{"compound": "FeCo3Ni3", "space_group": "P63/m", "method": "DFT (PBEsol)", "net spin moment [Bohr magnetons per atom]": 1.33}
{"compound": "Y3TiO", "space_group": "Pm-3m", "method": "MS-PBEl", "net spin moment [Bohr magnetons per atom]": 0.58}
{"compound": "NbFeIrNi", "space_group": "Pmmm", "system": "spins parallel", "method": "DFT (LDA)", "net spin moment [Bohr magnetons per atom]": 0.38}
{"compound": "Mn3PbGe2", "space_group": "P6/mmm, #191", "method": "DFT (LDA)", "net spin moment [Bohr magnetons per atom]": 0.90}